crystal; symmetry; functional; average Bader charge of Ca [e]; average Bader charge of Pt [e]; average Bader charge of Ag [e]
Ca2Pt2Ag; C2/c; r²SCAN; 1.39; -1.20; -0.40